Crystal & Space group & System & Method & Result \\
\hline
Hf4GaC2Se & P-6m2 & Sn substituting for Ga, 1 in 4 & HSE & density of states within about 0.4 eV of the Fermi energy 0.190 states/eV per atom \\
Al5P2AsSb2 & Imm2 & neutral arsenic antisite on the antimony site, 70-site supercell, all Δμ = 0 relative to the elemental phases & HSE & defect formation enthalpy ΔH_f -0.78 eV \\
Cu2BiSbS2F4 & Amm2 & - & GGA-PBEsol & average high-frequency dielectric constant 6.325; mean long-wavelength refractive index 2.515 \\
orthorhombic CaZrO3 & Pnma & strontium replacing zirconium, site fraction 1/8 & DFT-LDA & total spin magnetic moment of the cell 2 Bohr magnetons; highest spin moment of any atom 0.484 Bohr magnetons \\
Y2N & I41/amd & - & r²SCAN & volume per atom 20.8 Å3/atom \\
MgTaRh2 & P4/mmm & - & r2SCAN-L & density of states within about 0.2 eV of the Fermi energy 0.791 states/eV per atom; avg. Fermi velocity v_F 3.615 10⁵ m/s \\
SeS & P212121 & tellurium replacing selenium (site 2 of 2), site fraction 1/16 & r2SCAN+D3(BJ) & ΔE_sub 0.08 eV \\
NaLiH2S2 & C2 & neutral lithium antisite on the sodium site, periodic cell with 24 atoms & HSE & average outward displacement of the defect's nearest neighbors -0.076 Å; maximum host-atom displacement 0.205 Å \\